DFT results

* Li₂NbAsO₆ (space group R3̄): SevenNet-0 (machine-learned potential) shear modulus (Hill average) 101.8 GPa, Young's modulus (Hill average) 249.6 GPa, elastic constant C11 280.3 GPa, elastic constant C12 65.46 GPa, elastic constant C13 97.70 GPa, elastic constant C33 284.5 GPa
* Mn₂GeSe₄ (space group I4̄2m): DFT (PBEsol) shear modulus (Hill average) 13.85 GPa, Young's modulus (Hill average) 35.73 GPa, largest spin moment on one atom 3.877 μB, Poisson's ratio (Hill average) 0.290, longitudinal speed of sound in a polycrystal 3.074 km/s
* Pb2CdSnTe4 (space group R-3m): DFT (PBEsol) shear modulus (Hill average) 19.90 GPa, Young's modulus (Hill average) 52.46 GPa, elastic constant C11 73.64 GPa, elastic constant C12 32.42 GPa, elastic constant C13 38.48 GPa, elastic constant C33 66.67 GPa
* NaLiBaSnO₄ (space group I4̄): MACE-MPA-0+D3(BJ) (machine-learned potential) shear modulus (Hill average) 29.59 GPa, Young's modulus (Hill average) 77.66 GPa, highest zone-centre vibration of the computed cell 605.7 cm⁻¹, energy of mixing from Li2BaSnO4 and Na2BaSnO4 in the I-42m structure -14.47 meV/atom, Poisson's ratio (Hill average) 0.312, longitudinal speed of sound in a polycrystal 4.731 km/s
* ordered Mg₀.₄Cd₀.₂Zn₀.₄Te (space group I4̄m2): PET-OMAD-S (machine-learned potential) shear modulus (Hill average) 15.60 GPa, Young's modulus (Hill average) 41.43 GPa, elastic constant C11 64.77 GPa, elastic constant C12 20.71 GPa, elastic constant C13 33.71 GPa, elastic constant C33 55.04 GPa
* Mn₉Co₂Pt (space group P3̄m1): PET-OMat-S (machine-learned potential) shear modulus (Hill average) 87.28 GPa, Young's modulus (Hill average) 213.0 GPa, highest zone-centre vibration of the computed cell 287.4 cm⁻¹, Poisson's ratio (Hill average) 0.220, longitudinal speed of sound in a polycrystal 5.080 km/s, transverse speed of sound in a polycrystal 3.043 km/s
* Pt₆AuSb (space group Fm3̄m): PET-OMat-S (machine-learned potential) shear modulus (Hill average) 26.50 GPa, Young's modulus (Hill average) 76.04 GPa, elastic constant C11 211.6 GPa, elastic constant C12 186.5 GPa, elastic constant C44 43.48 GPa, Poisson's ratio (Hill average) 0.435
* LiTiPdAl (space group F4̄3m): PET-OMAD-S (machine-learned potential) shear modulus (Hill average) 60.26 GPa, Young's modulus (Hill average) 154.2 GPa, elastic constant C11 159.3 GPa, elastic constant C12 95.18 GPa, elastic constant C44 91.81 GPa, Poisson's ratio (Hill average) 0.280
* Ag₂CdGeSe₃Te (space group Cm): PET-OMat-S (machine-learned potential) shear modulus (Hill average) 13.73 GPa, Young's modulus (Hill average) 37.19 GPa, Poisson's ratio (Hill average) 0.354, longitudinal speed of sound in a polycrystal 3.318 km/s, transverse speed of sound in a polycrystal 1.575 km/s, elastic Debye temperature 172.3 K
* HfNi₂Cu (space group I4̄m2): SevenNet-l3i5 (machine-learned potential) shear modulus (Hill average) 47.03 GPa, Young's modulus (Hill average) 129.7 GPa, elastic constant C11 210.8 GPa, elastic constant C12 166.1 GPa, elastic constant C13 152.3 GPa, elastic constant C33 244.8 GPa
* CaAgMgSi2 (space group I-4m2): MACE-MPA-0 (machine-learned potential) shear modulus (Hill average) 36.16 GPa, Young's modulus (Hill average) 91.22 GPa, elastic constant C11 112.9 GPa, elastic constant C12 26.30 GPa, elastic constant C13 42.18 GPa, elastic constant C33 131.1 GPa
* BaSrPtGa (space group R3m): MACE-MPA-0 (machine-learned potential) shear modulus (Hill average) 7.84 GPa, Young's modulus (Hill average) 20.28 GPa, elastic constant C11 39.48 GPa, elastic constant C12 20.72 GPa, elastic constant C13 5.10 GPa, elastic constant C33 20.93 GPa